LiMnPO4F (space group No. 2)
functional: r2SCAN+U
maximum atomic magnetic moment μ_max: 3.39 μB
saturation magnetisation μ_0M_s: 0.00 T
energy of the lowest non-ferromagnetic order relative to the ferromagnetic state: -4 meV per magnetic atom